DFT results

| compound | space group | case | functional | result |
|---|---|---|---|---|
| In$_3$Te$_4$ | #166 | under biaxial strain of +1% in the (0001) plane, other dimensions fixed | HISS | electronic density of states near the Fermi level (within about 0.2 eV) 0.193 states/eV per atom |
| Zr$_4$AgGa | #97 | -0.8% strain applied along the [100] axis | PBEsol | electronic density of states near the Fermi level (within about 0.2 eV) 1.101 states/eV per atom; total energy per atom referenced to zero strain 0.433 meV per atom; uniaxial normal stress (compression negative) -0.769 GPa |